Calculated properties

Sn2Cu2La (space group P21/m)
functional: r²SCAN
electronic DOS at the Fermi energy: 0.36 per eV per atom

Ga5RhNi4 (space group P4/mmm)
functional: r²SCAN
electronic DOS at the Fermi energy: 0.39 per eV per atom

AlZn9Ag2 (space group P4/mmm)
functional: r²SCAN
electronic DOS at the Fermi energy: 0.27 per eV per atom

Zr2C (dizirconium carbide) (space group P42/mnm)
functional: r²SCAN
electronic DOS at the Fermi energy: 0.65 per eV per atom

Ga2Au2Ca (space group P4/nmm)
functional: r²SCAN
electronic DOS at the Fermi energy: 0.36 per eV per atom

Nb2LiB6 (space group P6/mmm)
functional: r²SCAN
electronic DOS at the Fermi energy: 0.22 per eV per atom

Al2Au5Cu2 (space group P1)
functional: r²SCAN
electronic DOS at the Fermi energy: 0.27 per eV per atom

In2Rh7Ba3 (space group R-3m)
functional: r²SCAN
electronic DOS at the Fermi energy: 0.36 per eV per atom

ZnRhCaSi2 (space group I-4m2)
functional: r²SCAN
electronic DOS at the Fermi energy: 0.50 per eV per atom

VNiRbS3 (space group P21/m)
functional: r²SCAN
electronic DOS at the Fermi energy: 0.58 per eV per atom

Co4MoHf (space group F-43m)
functional: r²SCAN
electronic DOS at the Fermi energy: 0.91 per eV per atom

BiIn2Ba5 (space group I4/mcm)
functional: r²SCAN
electronic DOS at the Fermi energy: 0.52 per eV per atom